GGA-PBEsol predicts that ScNdSb [I4/mmm, tetragonal] has a ΔEf of -0.89 eV per atom.

MACE-MPA-0 (machine-learned potential) predicts that Bi2KRbCs4 [P-6m2, hexagonal] has a volume of 56.6 Å3/atom.

GGA-PBEsol gives Al3Co5 [Cmmm, orthorhombic] a volume of 11.1 Å3/atom.

rev-vdW-DF2 gives GeAs2Te4 [R3m] (R3m order with 20% unlike pairs) a volume of 28.0 Å3/atom.

vdW-DF3-opt2 gives CuAg2PS4 [Fmm2, orthorhombic] (remark: doubtful: it includes the strain energy of another functional's geometry) a total-energy difference E − E(ordered I-4) of 36.06 meV atom⁻¹.

PET-OMat-S (machine-learned potential) predicts that In4Fe [Im-3m, cubic] has a volume of 23.3 Å3/atom.

HSE06 hybrid DFT gives CoCu6Al7 [P2/m] (-0.75% biaxial strain in the (001) plane) a volume of 12.8 Å3/atom.

TM predicts that AlGa2B2N5 [R3m, rhombohedral] has an effective mass of electrons of 0.42 m_0.

GGA-PBEsol gives NbCu7 [Fm-3m] (+1.6% biaxial strain in the (001) plane) (remark: doubtful: the cells may be in different spin or electronic states, so their differences needn't come from the stated change) a total energy per atom referenced to zero strain of -2.758 meV atom⁻¹ and a mean in-plane stress σ∥ (positive = tensile) of 2.049 GPa.

rev-vdW-DF2 gives Sn2As2Te5 [P-3m1, trigonal] (-1.5% biaxial strain in the (0001) plane, other dimensions held) a theoretical VBM–CBM gap of 0.15 eV.

GGA-PBEsol predicts that ZnHgMgSe3 [P6_3mc, hexagonal] (at 6 GPa) has a volume of 23.5 Å3/atom.

vdW-DF2 predicts that PtSn3S8 [P-3m1, trigonal] has a ΔEf of -0.42 eV per atom.

GFN1-xTB (tight binding) predicts that SnGeSi8 [Imm2, orthorhombic] (+2% uniaxial strain along [001], other dimensions held) has a theoretical VBM–CBM gap of 0.25 eV.

M06 predicts that MgCd3S2Se2 [Cmmm, orthorhombic] (-0.5% uniaxial strain along [010]) has a theoretical direct gap Eg,dir of 1.182 eV.

GGA-PBEsol predicts that AlInTe2 [I4/mcm, tetragonal] has a ΔEf of -0.34 eV per atom.

GGA-PBEsol predicts that MoMn2N [R3m, rhombohedral] has a net magnetic moment μ of 0.33 Bohr magnetons per atom.